First-principles data

r2SCAN meta-GGA predicts that Ni2CrSe4 (Imma) has a mean Bader basin volume (Ni) of 12.5 Å³, a mean Bader basin volume (Cr) of 10.3 Å³ and a mean Bader basin volume (Se) of 23.9 Å³.
r2SCAN meta-GGA gives iron pernitride (FeN2) (Pnnm, no. 58) a mean Bader basin volume (Fe) of 7.4 Å³ and a mean Bader basin volume (N) of 8.3 Å³.
r2SCAN+rVV10 gives Pa2Se4Br (Ima2, no. 46) a mean Bader basin volume (Pa) of 20.4 Å³, a mean Bader basin volume (Se) of 31.2 Å³ and a mean Bader basin volume (Br) of 32.6 Å³.
r2SCAN meta-GGA gives Y3Fe8Co (R-3m, no. 166) a mean Bader basin volume (Y) of 15.0 Å³, a mean Bader basin volume (Fe) of 15.6 Å³ and a mean Bader basin volume (Co) of 17.2 Å³.
r2SCAN meta-GGA predicts that NaCr3V2Se8 (C2/m) has a mean Bader basin volume (Na) of 11.9 Å³, a mean Bader basin volume (Cr) of 10.7 Å³, a mean Bader basin volume (V) of 10.6 Å³ and a mean Bader basin volume (Se) of 28.8 Å³.
r2SCAN meta-GGA predicts that Y2Ir3Si (R-3m, no. 166) has a mean Bader basin volume (Y) of 13.8 Å³, a mean Bader basin volume (Ir) of 21.4 Å³ and a mean Bader basin volume (Si) of 12.4 Å³.
r2SCAN meta-GGA gives Rb2PtH6 (Fm-3m) a mean Bader basin volume (Rb) of 29.3 Å³, a mean Bader basin volume (Pt) of 21.0 Å³ and a mean Bader basin volume (H) of 11.0 Å³.
r2SCAN+rVV10 predicts that C13H15NO4Zn (P-1, no. 2) has a mean Bader basin volume (N) of 13.3 Å³, a mean Bader basin volume (H) of 6.1 Å³, a mean Bader basin volume (Zn) of 10.3 Å³, a mean Bader basin volume (C) of 9.3 Å³ and a mean Bader basin volume (O) of 15.3 Å³.
r2SCAN meta-GGA predicts that Nd3RuO7 (Amm2, no. 38) has a mean Bader basin volume (Nd) of 16.3 Å³, a mean Bader basin volume (Ru) of 9.9 Å³ and a mean Bader basin volume (O) of 13.6 Å³.
r2SCAN meta-GGA predicts that Cu5Zn3 (Cmmm) has a mean Bader basin volume (Cu) of 12.3 Å³ and a mean Bader basin volume (Zn) of 12.0 Å³.
r2SCAN meta-GGA predicts that Sc2ZrPd5 (Pbam, no. 55) has a mean Bader basin volume (Sc) of 10.5 Å³, a mean Bader basin volume (Zr) of 13.1 Å³ and a mean Bader basin volume (Pd) of 20.6 Å³.
r2SCAN meta-GGA predicts that hafnium metal (Hf) (P6/mmm, no. 191) has a mean Bader basin volume (Hf) of 22.1 Å³.
r2SCAN meta-GGA gives K6SnF12 (R-3) a mean Bader basin volume (K) of 19.6 Å³, a mean Bader basin volume (Sn) of 9.4 Å³ and a mean Bader basin volume (F) of 17.7 Å³.
r2SCAN+rVV10 predicts that ordered NbTe0.5Se1.5 (P3m1, no. 156) has a mean Bader basin volume (Nb) of 14.4 Å³, a mean Bader basin volume (Te) of 31.6 Å³ and a mean Bader basin volume (Se) of 27.1 Å³.
r2SCAN meta-GGA gives Hf3Ir2Si3 (Cmcm, no. 63) a mean Bader basin volume (Hf) of 14.0 Å³, a mean Bader basin volume (Ir) of 21.8 Å³ and a mean Bader basin volume (Si) of 14.6 Å³.
r2SCAN meta-GGA gives LaCe2Cu2Al7 (R-3m, no. 166) a mean Bader basin volume (La) of 22.4 Å³, a mean Bader basin volume (Ce) of 22.4 Å³, a mean Bader basin volume (Cu) of 21.1 Å³ and a mean Bader basin volume (Al) of 17.8 Å³.